{"formula": "Ca4V2O9", "sg": "P21/m", "xc": "r2SCAN+U", "formation energy from the elements [eV/atom]": -3.01}
{"formula": "Mn2IrB5", "sg": "P-3m1, no. 164", "xc": "DFT (r2SCAN)", "formation energy from the elements [eV/atom]": -0.21}